At the rev-vdW-DF2 level, GdSnI8O23Cl in P1 (remark: the magnetic order is undecided) shows a site magnetic moment (max.) of 6.78 Bohr magnetons and a J_s of 0.14 T. According to DFT-r2SCAN, the TiCoGe (210) surface in F-43m, No. 216 has a WF of 4.3 eV. According to DFT-r2SCAN, Cs2Rh2Cu4P5 in I4/mmm, No. 139 has a compression modulus of 57 GPa. At the DFT-r2SCAN level, MnFeH4 in P1, No. 1 shows a mass per unit volume of 4.60 g/cm³, an energy above the lowest-energy combination of other phases of 49 meV per atom and a crystal binding energy relative to isolated atoms of 2.91 eV atom⁻¹. According to DFT-r2SCAN, TbPtGa in Pnma, No. 62 (remark: 4f moments left out) has a magnetization M of 0.0 Bohr magnetons per atom. At the r2SCAN+U ΔSCF, scaled to measurement level, BaCaSiO4 in Pnma, No. 62 shows a position of the lowest-energy 4f-5d absorption band of trivalent cerium of 3.16 eV and a Ce³⁺ 5d → 4f emission band position of 2.75 eV. At the DFT-r2SCAN level, the (210) surface of beta-Zn3(PO4)2 in P21/c shows a surface energy of 0.6 J/m^2. At the DFT-HSE06 level, RhTaO4 in P2/c, No. 13 shows a calculated energy gap of 2.7 eV. According to DFT-r2SCAN, the Ni2ZnGa (110) surface in Fm-3m, No. 225 (treated as non-magnetic) has a WF of 4.9 eV. According to r2SCAN+rVV10, the Tc3As7 (211) surface in Im-3m, No. 229 has a WF of 4.8 eV. According to DFT-r2SCAN, the V24Si24SbAs22Te (001) surface in Cm, No. 8 has a surface energy of 0.7 J/m^2. According to DFT-r2SCAN, the niobium dioxide chloride (110) surface in P4/n, No. 85 (remark: may be polar) has a surface energy of 0.9 J/m^2. According to DFT-r2SCAN, Li4Ru6Ga2Al5 in I4/mmm has a magnetization M of 0.0 Bohr magnetons per atom. At the DFT-r2SCAN level, Mn4SiP3 in Pm, No. 6 (remark: the magnetic order is undecided) shows a magnetization M of 0.0 Bohr magnetons per atom. According to r2SCAN+rVV10, Sr2PdO3 in Imm2, No. 44 has a ΔH_f of -2.3 eV atom⁻¹. According to DFT-r2SCAN, Sm3Y2Pt2Bi in I-42m, No. 121 has a shear elastic modulus of 26 GPa and an elastic modulus of 68 GPa. At the r2SCAN+rVV10 level, Si2O3S in C2/m, No. 12 shows a ΔH_f of -2.4 eV atom⁻¹. At the DFT-r2SCAN level, the C12A7 (110) surface in I-4, No. 82 (remark: perhaps lowered by a distortion) shows a surface energy of 1.2 J/m^2. At the DFT-HSE06 level, rubidium peroxide in Immm, No. 71 shows a calculated lowest direct bandgap of 3.48 eV and a calculated fundamental gap including spin–orbit effects of 3.40 eV. According to DFT-r2SCAN, Ca3Cd8 in Immm, No. 71 has a shear elastic modulus of 23 GPa and an elastic modulus of 57 GPa. At the DFT-r2SCAN level, IrPd8Au3Sn12 in P2/m, No. 10 shows a magnetization M of 0.0 Bohr magnetons per atom. According to DFT-HSE06, Ag5Al25Se2S38 in C2, No. 5 has a magnetization M of 0.0 Bohr magnetons per atom. At the PET-MAD, on structures that it relaxed and DFT didn't level, the Mn2Co8Ir10B (0001) surface in R-3m, No. 166 (remark: on (0001), O next to B, H to Ir) shows a dissociative adsorption energy of H2O with fragments on neighboring sites, relaxed and evaluated with a machine-learned potential of -1.53 eV. At the DFT-HSE06 level, dibarium silicide in Fm-3m, No. 225 shows a calculated lowest direct bandgap of 0.39 eV, a calculated fundamental gap including spin–orbit effects of 0.33 eV, a mass per unit volume of 3.93 g/cm³ and an energy above the lowest-energy combination of other phases of 31 meV per atom. According to DFT-r2SCAN, the La2Si (10-10) surface in P-62m, No. 189 has a WF of 2.7 eV. At the DFT-r2SCAN level, Li2Nb4O11 in C2/c, No. 15 shows an electron polaron level below the CBM of 0.90 eV and an E_ST (electron) of 0.19 eV. At the DFT-r2SCAN level, the Cr3MnFe4Al8Si8 (100) surface in Cmm2, No. 35 shows a surface energy of 1.7 J/m^2. According to r2SCAN+U, CuGe7V16O48 in P-1, No. 2 has a shear elastic modulus of 63 GPa and an elastic modulus of 164 GPa. According to DFT-r2SCAN, Al2TeO6 in P-31m, No. 162 has a mass per unit volume of 5.53 g/cm³, an energy above the lowest-energy combination of other phases of 90 meV per atom and a crystal binding energy relative to isolated atoms of 5.23 eV atom⁻¹. At the DFT-r2SCAN level, Zr4Mn3Fe3Ni2 in P-6m2 shows a ΔH_f of -0.2 eV atom⁻¹. According to r2SCAN+rVV10, the half-Heusler ScNiSb (100) surface (treated as non-magnetic) has a surface energy of 1.8 J/m^2. At the DFT-r2SCAN level, Na11Zr24N36 in Pmmm, No. 47 shows a mass per unit volume of 5.54 g/cm³, an energy above the lowest-energy combination of other phases of 58 meV per atom, a crystal binding energy relative to isolated atoms of 6.07 eV atom⁻¹ and a Fermi-level density of states of 0.16 per eV per atom.